Computed values

| crystal | symmetry | system | theory | remark | Eb (positive if bound) [eV] |
|---|---|---|---|---|---|
| Cu | Fm-3m | Ta-P complex formed by replacing two Cu atoms with one Ta and one P, cell with 108 lattice sites, actual separation 4.46 Å, nominal site separation 4.37 Å, 2 mutual host neighbours | PBEsol on rescaled r2SCAN geometries | the same calculation in r2SCAN missed its lab check on indium's pairs in Cu and Ag | 0.031 |
| Ru | P63/mmc | Cu-B pair (Cu on Ru's site and interstitial B), 96-site supercell, 3.31 Å apart, sharing 3 host neighbours, B beside 6 Ru | PBEsol on rescaled r2SCAN geometries | not checked against measurements | 0.114 |
| Mo | Im-3m | Cl-S complex formed by replacing two Mo atoms with one Cl and one S, d = 4.49 Å vs 4.46 Å on the ideal lattice, 1 host neighbor in common, 108-site cell | PBEsol on rescaled r2SCAN geometries | the same calculation in r2SCAN missed its lab check on indium's pairs in Cu and Ag; may not be converged with the k-mesh | -0.012 |